Q: What does HSE06-D3(BJ)//r2SCAN+rVV10 with a CCSD(T) cluster correction give for the etch step (*O)2Si(OH)2 + H3PO4(g) → (*O)Si(OH)2(OPO(OH)2) + *OH (H3PO4 breaking the Si-O back bond; once the site has reacted with 1 H2O) on OH-functionalized amorphous SiO2 at 4.1 OH/nm² (Si site with initial Si-O bond lengths of 1.61, 1.63, 1.63 and 1.63 Å, cleavage of the 1.63 Å bond, 1.45 nm² surface cell) (remark: r2SCAN+rVV10 missed its lab check on barriers; a higher saddle may lie on the way; one patch of a glass that a learned potential made; one site of one small amorphous model; the surface is metastable, as it has a lower form)?
A: The activation barrier (from the adsorbed state) is 1.25 eV, the transition-state energy (relative to the separated reactants) is -0.17 eV and the reverse barrier is 0.75 eV.

Task: estimate the optB88-vdW//r2SCAN+rVV10 result for the reaction RuO3(OH)* + H2 → (RuO3(OH)·H2)* (with its H-H bond parted) on hydroxylated monoclinic ZrO2(-111), with 4.5 bridging OH per nm², carrying the product of O-H* + RuO4 → O-RuO3(OH)* (1.33 nm² cell) (remark: not checked against measurements).
Answer: activation barrier (from the adsorbed state) 0.17 eV, transition-state energy (relative to the separated reactants) 0.08 eV and reaction energy (from the separated reactants to the adsorbed products) -2.83 eV

Task: estimate the HSE06-D3(BJ)//r2SCAN+rVV10 with a CCSD(T) cluster correction result for the reaction GeH3SiH3(g) + H* → GeH3* + SiH4(g) (exchange with a surface group; the molecule's Ge atom gives one of its own H atoms to the leaving group, and takes the surface's) at a surface Ge atom next to Ge on H-covered Si(001)-2×1 (2.36 nm² cell) (remark: not checked against measurements).
Answer: activation barrier (from the adsorbed state) 1.75 eV, transition-state energy (relative to the separated reactants) 1.27 eV, reverse barrier (from the adsorbed products) 2.01 eV and overall barrier (largest rise from any state to a later one, desorption included) 1.75 eV

Task: estimate the HSE06-D3(BJ)//r2SCAN+rVV10 with a CCSD(T) cluster correction result for the etch step (*N)2(*NH)Si(OH) + HCl(g) → (*N)(*NH)SiCl(OH) + *NH (HCl breaking the Si-N back bond (to *N)) on OH/NH-terminated β-Si3N4(0001) (6.0 OH/nm², 6.0 NH/nm²) (cell area 1.50 nm²) (remark: r2SCAN+rVV10 missed its lab check on barriers; the surface is metastable, as it has a lower form).
Answer: activation barrier (from the adsorbed state) 3.17 eV, transition-state energy (relative to the separated reactants) 2.85 eV and reverse barrier (from an intermediate) 2.51 eV

Q: What does HSE06-D3(BJ)//r2SCAN+rVV10 give for the reaction Si(SiH3)4(g) → Si(SiH3)3* + SiH3* (dissociative adsorption) at two neighbouring rebonded atoms at a step's foot (bare Si and bare Si) on otherwise hydrogen-covered silicon (001)-(2×1) surface with SB steps in the rebonded configuration (4.73 nm² supercell) (remark: r2SCAN+rVV10 missed its lab check on barriers; a barrierless path may exist)?
A: The activation barrier (from the adsorbed state) is 0.44 eV, the transition-state energy (relative to the separated reactants) is -0.57 eV, the reverse barrier is 2.71 eV and the overall barrier (largest rise from any state to a later one) is 0.44 eV.

Q: What does RPBE//r2SCAN+rVV10 give for the reaction aniline → C6H6N* + H* (by C-H scission, on the surface's metal atoms) on clean TiN(100) (surface cell area 1.16 nm²) (remark: r2SCAN+rVV10 missed its lab check on barriers)?
A: The activation barrier (from the adsorbed state) is 1.58 eV and the transition-state energy (relative to the separated reactants) is 1.76 eV.

Q: What does ωB97M-V//r2SCAN+rVV10 give for the etch step *OH + *OH → *O + H2O(g) (H2O forming from OH and a neighbouring OH; once the site has reacted with 2 HBr) on bare (001) surface of monoclinic HfO2 (1.06 nm² supercell) (remark: not checked against measurements; the initial surface may have a lower form; the surface is metastable, as it has a lower form)?
A: The activation barrier is 1.50 eV and the overall barrier (largest rise from any state to a later one, desorption included) is 1.93 eV.

Task: estimate the r2SCAN+rVV10 result for the reaction N-H* + TiCl4 → N-TiCl3* + HCl (first ligand exchange) on AlN(10-10), outermost Al atoms each bonded to one NH2, outermost N atoms each bonded to one H (0.93 nm² supercell) (remark: this method missed its lab check on barriers; other bonds change too).
Answer: activation barrier (from the adsorbed state) 0.56 eV, transition-state energy (relative to the separated reactants) -1.10 eV, reverse barrier (from the adsorbed products) 1.13 eV and overall barrier (largest rise from any state to a later one, desorption included) 1.65 eV

Q: What does r2SCAN+rVV10 give for the reaction CH3* + H* → CH4(g) (recombinative desorption) at an adatom and the nearest rest atom (N-CH3 and Ga-H) on N-adatom-decorated GaN(0001)-(2×2) covered with H apart from the reacting site (1.05 nm² supercell) (remark: this method missed its lab check on barriers; a spin crossing wasn't calculated; its electronic state is in doubt)?
A: The activation barrier is 3.77 eV and the reverse barrier (from the adsorbed products) is 2.20 eV.

Task: estimate the RPBE//r2SCAN+rVV10 result for the reaction C4H10N* + H2O → BuNH2 + OH* at a full inhibitor layer of butylamine (bound by BuNH2 → C4H10N* + ½ H2; 2.5 per nm²) on bare ruthenium(0001) (surface cell area 1.57 nm²) (remark: r2SCAN+rVV10 missed its lab check on layers' densities and losses; a higher saddle may lie on the way).
Answer: activation barrier (from the adsorbed state) 0.90 eV and transition-state energy (relative to the separated reactants) 0.87 eV

Task: estimate the rev-vdW-DF2//r2SCAN+rVV10 result for the etch step HF(g) → F (on 1 Ti) + H (on 1 O) (HF splitting its H-F bond, starting over Ti and O) on fluorinated anatase TiO2(001), with 4.7 terminal F per nm² (1.28 nm² cell) (remark: not checked against measurements).
Answer: activation barrier (from the adsorbed state) 0.06 eV, transition-state energy (relative to the separated reactants) -0.17 eV, reverse barrier 0.48 eV and overall barrier (largest rise from any state to a later one) 0.06 eV

Task: estimate the PBE0-D3(BJ) on r2SCAN+rVV10 geometries result for the reaction Si-O + HF → Si-F + H-O of one molecule with one Si-O bond in fluorosilicate glass (SiOF) with 7% F (modelled as Si36F8O68) (at the bond with the lowest transition state found) (remark: barely checked against measurements; the glass is a bond-switching model; probably about 0.2 eV too low, to judge by coupled cluster on molecules; the attacked bond doesn't fully break).
Answer: activation barrier (from the molecule's lowest state beside the bond) 1.04 eV